| formula | space group | case | functional | remark | result | experimental value |
|---|---|---|---|---|---|---|
| Rb$_{3}$BAs$_{2}$ | C2/c | Ga substitutional on B (Ga$_{B}$), x_Ga = 25% | GW (G₀W₀@PBEsol) | doubtful: differences from other cells or methods may come from unequal k-meshes, smearings or other settings | computed widest band gap in the vicinity of the Fermi level 2.138 eV; computed gap between the highest occupied and lowest unoccupied levels 2.138 eV | - |
| Zr$_{3}$HfS$_{6}$Se$_{2}$ | P2/m | Te substitutional on Se (Te$_{Se}$), x_Te = 25% | HSE06+D3(BJ) | - | computed widest band gap in the vicinity of the Fermi level 0.590 eV; computed gap between the highest occupied and lowest unoccupied levels 0.590 eV | - |
| Ge$_{8}$S$_{3}$Te$_{5}$ | Pm | - | r2SCAN0 | doubtful | computed widest band gap in the vicinity of the Fermi level 0.700 eV; computed gap between the highest occupied and lowest unoccupied levels 0.700 eV | - |
| AlGa$_{4}$P$_{3}$As$_{2}$ | R3m | Cd substitutional on Ga (Cd$_{Ga}$) (site 1 of 4), substituted fraction x = 1/16 | HSE06 | - | computed widest band gap in the vicinity of the Fermi level 1.532 eV; computed gap between the highest occupied and lowest unoccupied levels 0.000 eV | - |
| Se$_{2}$Cl | C2/m | - | r2SCAN+D3(BJ) | - | computed widest band gap in the vicinity of the Fermi level 0.980 eV; computed gap between the highest occupied and lowest unoccupied levels 0.980 eV | - |
| InTi$_{4}$N$_{3}$ | P6$_{3}$/mmc | - | LC-ωPBE | doubtful | computed widest band gap in the vicinity of the Fermi level 2.637 eV; computed gap between the highest occupied and lowest unoccupied levels 2.637 eV | - |
| La3BiO7 | Cmcm | - | HSE06 | - | computed widest band gap in the vicinity of the Fermi level 2.925 eV; computed gap between the highest occupied and lowest unoccupied levels 2.925 eV | - |
| Na2ZrGe2O7 | P-1 | - | GW (G₀W₀@r2SCAN) | - | computed widest band gap in the vicinity of the Fermi level 6.245 eV; computed gap between the highest occupied and lowest unoccupied levels 6.245 eV | - |
| Be$_{2}$SSe | P$\bar{4}$m2 | As substitutional on S (As$_{S}$), x_As = 25% | PBEsol0 | doubtful: the moment doesn't fit the electron count, so bands are partly filled on this k-mesh | computed widest band gap in the vicinity of the Fermi level 1.566 eV; computed gap between the highest occupied and lowest unoccupied levels 0.000 eV; net spin magnetic moment per cell 0.750 μB; highest spin moment of any atom 0.207 μB | - |
| Cd6SSe4Te | Cm | - | r2SCAN-L | - | computed widest band gap in the vicinity of the Fermi level 0.733 eV; computed gap between the highest occupied and lowest unoccupied levels 0.733 eV | - |
| ilmenite-type VCuO$_{3}$ | R$\bar{3}$ | - | DD-RSH-CAM | - | computed widest band gap in the vicinity of the Fermi level 1.724 eV; computed gap between the highest occupied and lowest unoccupied levels 1.724 eV | - |
| ZrGe$_{2}$N$_{4}$ | Cc | - | AM05 | - | computed widest band gap in the vicinity of the Fermi level 1.541 eV; computed gap between the highest occupied and lowest unoccupied levels 1.541 eV | - |
| VMgI$_{4}$ | R$\bar{3}$m | Sc substitutional on Mg (Sc$_{Mg}$), substituted fraction x = 1/4 | DSH | doubtful: the moment doesn't fit the electron count, so bands are partly filled on this k-mesh | computed widest band gap in the vicinity of the Fermi level 3.881 eV; computed gap between the highest occupied and lowest unoccupied levels 0.000 eV; net spin magnetic moment per cell 12 μB; highest spin moment of any atom 2.862 μB | - |
| Cd$_{3}$Mg$_{3}$Se$_{2}$Te$_{4}$ | P3m1 | Na substitutional on Mg (Na$_{Mg}$) (site 2 of 3), substituted fraction x = 1/9 | LDA | - | computed widest band gap in the vicinity of the Fermi level 0.836 eV; computed gap between the highest occupied and lowest unoccupied levels 0.000 eV | - |
| indium mononitride | F$\bar{4}$3m | Au substitutional on In (Au$_{In}$), substituted fraction x = 1/27 | HSE03 | doubtful: the moment doesn't fit the electron count, so bands are partly filled on this k-mesh | computed widest band gap in the vicinity of the Fermi level 0.227 eV; computed gap between the highest occupied and lowest unoccupied levels 0.000 eV; net spin magnetic moment per cell 2.25 μB; highest spin moment of any atom 0.514 μB | undoped InN (zincblende, F-43m): band gap = 0.61 eV (direct) |
| Mn$_{3}$K$_{2}$S$_{4}$ | P2/c | neutral S-site vacancy (V$_{S}$) (site 2 of 2), supercell of 36 atoms | HSE06 | not the ground state | computed widest band gap in the vicinity of the Fermi level 1.605 eV; computed gap between the highest occupied and lowest unoccupied levels 1.605 eV; net spin magnetic moment per cell 60 μB; highest spin moment of any atom 4.546 μB | - |